crystal  space group  functional  Cu-projected mean phonon frequency [cm^-1]  V-projected mean phonon frequency [cm^-1]  Te-projected mean phonon frequency [cm^-1]  S-projected mean phonon frequency [cm^-1]
Cu3VTe3S  R3m, rhombohedral  r2SCAN  141  276  121  278